Simulation summary

We ran ωB97M-V//ωB97X-D3(BJ) on the gas-phase dissociation CrOF3⁻ → CrOF2⁻ + F (remark: not checked against measurements; unsure, as CCSD(T) disagrees; the double hybrid and the other functionals disagree) and found that its ΔE_diss(0 K) is 5.02 eV.
When interstitial H in amorphous In-Ga-Zn oxide (In:Ga:Zn = 1:4:1) (charge +1, as a hydroxyl whose O is bonded to Ga at 1.93 Å, In at 2.21 Å, with the next O 2.26 Å from H) is calculated with r2SCAN (remark: a learned potential made the glass; this method's wavenumbers just missed their lab check), the harmonic vibrational frequency of the O-H stretch is 3597 cm-1, the O–H distance is 0.974 Å and the q_Bader(H) is 0.60 e.
When a nickel dopant on a silicon site (NiSi) in sinoite (disilicon dinitride oxide) (in its lowest form at each charge) is calculated with DD-r2SCAN (remark: the spin is unsure; the supercell may bias an open shell's anisotropy; not checked against measurements), the strain derivative of the formation energy in charge state 0 under tensile biaxial strain in the (001) plane is -119 meV/% and the dE_f/dε (uniaxial stress ∥ [100], tensile ε > 0, q = 0) is -65 meV/%.
We ran r2SCAN on r2SCAN+rVV10 geometries on reacted SiMe3(OH) (split into C2H7OSi (on Al and O) and CH3 (on Al)) on clean α-Al₂O₃(0001) surface (coverage 0.73 per nm²) (remark: other products may be lower) and found that its ΔE_vac (adsorbate-covered minus adsorbate-free surface) is -0.26 eV.
When an O atom (bonded to 2 Si at 1.59 to 1.84 Å with an angle of 90°; 0.0 Å from the defect's centre; 2.6 Å into the amorphous SiO2 from the interface) at an O dangling bond (backed by one Si) (charge -1; 2.6 Å into the amorphous SiO2 from the interface) in a stack of structural model 2 of SiO₂ on (001)-oriented Si is calculated with r2SCAN ΔSCF on HSE06 geometries (remark: atoms' shifts narrowly missed their lab check; one small model of the interface), the O 1s chemical shift from the average binding energy in the bulk-like region of the amorphous SiO₂ in the absence of the defect is -3.20 eV.
We ran PBEsol ΔSCF on r2SCAN+rVV10 geometries on a C atom (bonded to H and 2 O) of intact adsorbed HCOOH on Mo(110)-(2×1)-O (θ = 1/2, 3-fold hollow sites) (coverage 0.89 per nm²) (remark: not checked against measurements; at best metastable, as a reacted form is lower) and found that its ΔEB(C 1s) with Φ of the adsorbate-free surface added, referenced to the C site bonded to H and 2 O in gaseous HCOOH is -3.10 eV.
We ran HSE06 on a manganese dopant on a titanium site (MnTi) in anatase titanium(IV) oxide (space group I4₁/amd) (in its lowest form at each charge) (remark: the supercell may bias an open shell's anisotropy; a doubtful electronic state; not checked against measurements) and found that its ΔE^f (q = -1, EF = Ev, hydrostatic, ΔV/V0 = -1.5%) is 28 meV and its ΔE^f (q = -1, EF = Ev, σ ∥ [100], ε = -1%) is 26 meV.
We ran r2SCAN on off-center S on the Ta site in Ta (elemental tantalum) (space group Im3̄m) and found that its relaxation volume V_rel calculated with a supercell of 216 lattice sites is -1.0 Å^3, its separation between the defect atom and its nearest Ta neighbour is 2.54 Å, its off-center displacement of the S defect atom is 0.74 Å and its Q_Bader(S), defect atom is -1.33 e.
When the gas-phase dissociation Ta(O)Me2⁻ → Ta(O)Me + CH3⁻ is calculated with ωB97M-V//ωB97X-D3(BJ) (remark: not checked against measurements; spin-contaminated), the ΔE_diss(0 K) is 4.38 eV.
We ran ωB97M-V//ωB97X-D3(BJ) on the gas-phase dissociative ionization e⁻ + CF3CH2 → CF3CH⁺ (rearranged) + H + 2 e⁻ (parent molecule: 2,2,2-trifluoroethyl radical) (remark: not checked against measurements) and found that its thermodynamic threshold (T = 0 K) is 12.29 eV.
When Al-substituting Mn at the [001] symmetric tilt Σ5 (310) grain boundary in CsCl-type IrAl (one solute atom per 0.85 nm²) is calculated with PBEsol (remark: not checked against measurements), the ΔW_sep per solute atom (Rice-Wang), solute at the most stable site of either fracture surface, negative for embrittlement is 0.36 eV.
We ran HSE06 on r2SCAN+rVV10 geometries on 3.12 cat.% Gd + 3.12 cat.% Sc co-doped tetragonal HfO₂ (P42/nmc) with compensating O vacancies on 1.56% of O sites (stress-free, one quasi-random Hf30GdScO63 cell) (remark: not checked against measurements; the tetragonal cell is distorted, and is tetragonal only on average; 4f levels left out) and found that its theoretical E_gap (counting any defect levels) is 5.9 eV.
We ran harmonic transition-state theory on rev-vdW-DF2 on the TaN(101̄1) surface reaction TaF₅* → TaF₄* + F* (ε phase, N-terminated slab) (remark: this method missed its lab check on barriers; no saddle was found on the path) and found that its log10 k_fwd (s⁻¹) at 200 °C is 12.4, its log10 k_fwd (s⁻¹) at 300 °C is 12.7, its log10 k_fwd (s⁻¹) at 400 °C is 12.9, its log₁₀(k_−1/s⁻¹), reverse step, per site with θ = 1 for each reacting adsorbate, T = 300 °C is 3.2 and its common logarithm of the reaction probability per molecule striking the surface from the gas at 300 °C is 0.0.
When boron incorporated interstitially at the coincidence phase boundary between (001)-oriented TiSi₂ in the C54 structure and Ti-terminated, (111)-oriented TiN (most stable interstitial site, one solute atom per 1.38 nm², matched at 7:19 surface cells, rotated by 4.2°, TiN strained by -3.1% and -3.6%, with a the shortest axis and c the longest) is calculated with r2SCAN (remark: not checked against measurements; an idealized interface, with no sites tried inside the TiN; may not be fully relaxed; the host has moments that may be an artifact; the interface was relaxed in a higher electronic state), the segregation energy referenced to an interstitial site in bulk TiSi₂ (negative values favor segregation) is -1.21 eV.
We ran ωB97X-D3(BJ) on the gas-phase oxidative addition Ir(acac)(cod) + H2O → IrH(acac)(cod)(OH) (acac: acetylacetonate, cod: 1,5-cyclooctadiene) and found that its Ir partial charge in the first reactant (Hirshfeld scheme) is 0.20 e, its r(O-H) for the reacting bond of reactant 2 is 0.96 Å, its second-reactant Mayer bond order for the O–H bond that undergoes reaction is 1.00 and its Hirshfeld (stockholder) charge of oxygen in the second reactant is -0.33 e.
When the W/S/W sandwich with bcc (110) leads and an S coverage of 3.5 atoms/nm² (listed from the bottom up, close-packed rows parallel) is calculated with PBEsol + Landauer transport (remark: the same calculation in r2SCAN missed its lab check on sharp joins of pure metals; an idealized interface), the area-normalized resistance is 0.553 fΩ m², the mean electron reflection probability is 33.0 % and the G/A (Landauer) is 0.5967 ×10¹⁵ S/m².
When the vacancy–silicon complex (VN–SiN) in β-trisilicon tetranitride (charge +1, spin 1/2, on the N site with 3 Si at a mean 1.73 Å and the N site with 3 Si at a mean 1.74 Å, about C1 symmetry, nucleus: Si with 2 N at 1.79 to 1.82 Å and 1 Si at 2.22 Å, 2.62 Å from the atom with the most spin) is calculated with r2SCAN on HSE06 geometries (remark: the isotropic part lacks core polarization), the ²⁹Si Fermi contact term is 60.8 MHz and the anisotropic ²⁹Si hyperfine constant b (A∥ = a + 2b) is -12.0 MHz.
When the reaction cyclo[CH(SiH)CHCHCHCH]* → (Cp)* + SiH* on Ni-terminated δ-Ni2Si(100) (axes b < a < c) is calculated with r2SCAN+rVV10//rev-vdW-DF2 (remark: not checked against measurements), the ΔEr (each adsorbed species calculated separately) is 0.22 eV.
When CH₃NCH(a) → CH₂NCH(a) + H(a) on HfN(100)-Hf/N is calculated with harmonic transition-state theory on RPBE//rev-vdW-DF2 (remark: the program warned about an electronic state), the log10 k_fwd (s⁻¹) at 200 °C is -0.5, the log10 k_fwd (s⁻¹) at 300 °C is 1.8, the log10 k_fwd (s⁻¹) at 400 °C is 3.4 and the log₁₀(k_−1/s⁻¹), reverse step, per site with θ = 1 for each reacting adsorbate, T = 300 °C is 6.5.
We ran PBEsol on rutile TiO2 with 1 Al for Ti and 1 Ta for Ti in 8 formula units (lowest arrangement found, stress-free, space group Cm, the ideal rutile cell's axes a ≤ b) (remark: not checked against measurements; the cell is polar, so this may be a frozen ferroelectric's response; undoped rutile TiO2 comes out much too soft; includes local shifts around the defects) and found that its ionic polarization calculated from formal charges is 7.4 μC/cm2.
When an Al atom (in CH3Al; bonded to C, and to 3 Ru of the surface) of reacted AlMe2Cl (split into CH3Al (on Ru), CH3 (on Ru) and Cl (on Ru)) on clean (0001) surface of ruthenium (coverage 0.99 per nm²) is calculated with r2SCAN ΔSCF on r2SCAN+rVV10 geometries (remark: not checked against measurements; other products may be lower), the shift in Al 2p3/2 binding energy from that of Al bonded to 2 C and Cl in gas-phase dimethylaluminum chloride (DMAC), after adding the surface's pre-adsorption work function is -3.24 eV, the initial-state part of the Al 2p3/2 shift (relative to Al bonded to 2 C and Cl in gaseous AlMe2Cl, after adding the adsorbate-free surface's work function) is 0.32 eV and the final-state (screening) part of the Al 2p3/2 shift (relative to Al bonded to 2 C and Cl in gaseous AlMe2Cl, after adding the adsorbate-free surface's work function) is -3.56 eV.
We ran r2SCAN with a full core hole on an O atom (neighbours Ga at 1.87 Å (which has 4 O), Ga at 1.88 Å (4 O), Zn at 2.16 Å (5 O); 1.51 Å from the defect) at an O vacancy (charge +2; the missing O was bonded to 2 In, 1 Ga and 1 Zn; nearest metals Zn at 1.9 Å, Ga at 2.0 Å, In at 2.4 Å, In at 2.6 Å and Ga at 3.3 Å) in amorphous oxide with a metal composition of In:Ga:Zn = 2:1:2 (remark: such values missed their lab check; a learned potential made the glass) and found that its defect-induced shift of the same atom's O K-edge onset is -0.46 eV and its shift in the center of gravity of the O K-edge absorption relative to the same atom without the defect is -0.65 eV.
When the gas-phase reaction V(NEt2)4 → V(NEt2)3 + NEt2 is calculated with a collision-limit estimate on ωB97M-V//PBE0-D3(BJ) (remark: not checked against measurements), the log10 of an upper bound on the high-pressure rate constant in s⁻¹ at 200 °C is -8.7, the log10 of an upper bound on the high-pressure rate constant in s⁻¹ at 300 °C is -3.5 and the log10 of an upper bound on the high-pressure rate constant in s⁻¹ at 400 °C is 0.2.
We ran PBEsol on wurtzite AlN co-doped with Ca (8.33% of cation sites) and Zr (8.33% of cation sites) ((0001) film at -1% biaxial strain, one quasi-random Al40Ca4Zr4N48 cell) (remark: the same calculation in r2SCAN+rVV10 missed its lab check) and found that its kt2 (electromechanical coupling) is 7.8 %.